Calculated properties

r2SCAN predicts that ordered Mg0.2Zn0.8Se (Imm2) has a shear elastic modulus of 27 GPa and a Young's modulus E of 71 GPa.